| crystal | space group | case | method | remark | result |
|---|---|---|---|---|---|
| Ag2CuAl9 | P4/mmm | +2.4% biaxial strain in the (001) plane | PET-OMat-S (machine-learned potential) | - | elastic strain energy 5.148 meV/atom; average in-plane stress (tensile positive) 2.146 GPa |
| trigonal HfSSe | P3m1 | +1% (0001) biaxial strain, out-of-plane dimension fixed | rev-vdW-DF2 | - | elastic strain energy 2.368 meV/atom; average in-plane stress (tensile positive) 1.605 GPa |
| wurtzite aluminium nitride | - | (0001)-plane biaxial strain: +2.4% | PBE+D4 | - | elastic strain energy 16.01 meV/atom; average in-plane stress (tensile positive) 10.06 GPa |
| hexagonal Hf₃Ru₃As₂P | P6̄ | (112̄0)-plane biaxial strain: +3% | GGA-PBEsol | doubtful | elastic strain energy 29.21 meV/atom |
| monoclinic Sc₄Ir₇Co | C2/m | uniaxial ε_[001] = +2.4%, ε_⊥ = 0 | r²SCAN | doubtful: it includes the strain energy of another functional's geometry | elastic strain energy 2.611 meV/atom |
| In2SbAs | P-4m2 | +2% biaxial strain in the (001) plane | LDA | - | elastic strain energy 4.570 meV/atom; average in-plane stress (tensile positive) 1.228 GPa |
| cuprite (dicopper oxide) | - | -1.5% strain applied along the [111] axis | GGA-PBEsol | - | elastic strain energy 0.130 meV/atom; uniaxial stress (tension positive) -0.123 GPa |
| SnO | Pmn21 | +0.5% uniaxial strain along [001] | PBEsol+D3(BJ) | doubtful: it relaxed to a cell whose proportions differ from the given one's by over 8% | elastic strain energy 0.058 meV/atom; uniaxial stress (tension positive) 0.194 GPa |